Calculated properties

Formula  Symmetry  System  experimental value  Method  Remark  Result
LaPt<sub>2</sub>Al  P6<sub>3</sub>/mmc  -  -  r²SCAN  -  enthalpy of formation -1.20 eV per atom
Zn4Be3Si3O12S  P-43n  -  -  r²SCAN  -  bulk elastic modulus 136 GPa
MgSc<sub>3</sub>Rh<sub>4</sub>Te<sub>4</sub>  P-43m  -  -  r2SCAN+rVV10  -  net magnetization 0.00 μB/atom
Ta<sub>2</sub>NiS<sub>6</sub>  Cc  anion: S  -  r2SCAN+rVV10  -  energy change on hydrolysis to give H<sub>2</sub>S -0.62 eV per H₂O
Y<sub>4</sub>O<sub>4</sub>(O<sub>2</sub>)F<sub>2</sub>  R-3m  -  -  HSE  -  calculated band gap 5.03 eV
MgPd2Sb  Fm-3m  (331) surface  -  r²SCAN  perhaps lowered by a distortion  surface energy σ 0.87 J m-2
lanthanum hexaboride  Pm-3m  -  bulk modulus 170 GPa (200 K, from elastic constants)  r²SCAN  -  bulk elastic modulus 180 GPa
ScZrN<sub>2</sub>  I4<sub>1</sub>/amd  H interstitial  -  r²SCAN  -  E<sub>b</sub> of one added H atom -1.53 eV; volume change on inserting one H atom 3.1 Å3; ΔM<sub>tot</sub> of the cell on adding one H atom 0.00 μ_B
Na<sub>2</sub>PdPtIn  Imm2  -  -  r2SCAN+rVV10  -  net magnetization 0.00 μB/atom
Sr4Bi2O  I4/mmm  interstitial H  -  the study of a defect (r2SCAN, against HSE06's band edges)  -  E<sub>f</sub>(defect) at E<sub>F</sub> = (E<sub>V</sub> + E<sub>C</sub>)/2 for the most favorable chemical potentials 1.04 eV
LiTi<sub>5</sub>O<sub>8</sub>  C2/m  -  -  r²SCAN  -  enthalpy of formation -2.99 eV per atom
Mg3NiO4  Pm-3m  -  -  r2SCAN+U  -  site magnetic moment (max.) 1.65 μ_B; J<sub>s</sub> 0.00 T; E(lowest non-FM order) − E(FM) -138 meV per magnetic atom